Simulation summary

| compound | symmetry | method | mean atomic volume [A^3/atom] |
|---|---|---|---|
| double perovskite Ca₂ScOsO₆ | - | DFT (r2SCAN) | 12 |
| orthorhombic CsNbTeO₆ | Ima2 | DFT (r2SCAN) | 15 |
| monoclinic Zn₃Se₃·8H₂O | P2₁ | r2SCAN+rVV10 | 10 |
| cubic Cd₂CoO₄ | Fd3̄m | r2SCAN+U | 13 |